DFT results

When the initial uptake of bis(ethylcyclopentadienyl)ruthenium with no inhibitor on Ge(100)-(2×1), with one H on each dimer atom versus methylated amorphous SiO2 (a model of SiOCH), with 2.8 Si-CH3 and 1.4 OH per nm² (precursor at 10 Pa) is calculated with transition-state theory on HSE06-D3(BJ)//r2SCAN+rVV10 (no better than guessing on published processes) (remark: r2SCAN+rVV10 missed its lab check on sticking probabilities; first steps on ideal surfaces, not a film's selectivity; one patch of a glass that a learned potential made; the slab may have a lower form; this approach missed its lab check on selectivity; uptake on SiOCH may be too high), the decadic logarithm of the rate of uptake on H-terminated Ge normalised to that on SiOCH (250 °C) is 2.4 and the decadic logarithm of the rate of uptake on H-terminated Ge normalised to that on SiOCH (350 °C) is 2.1.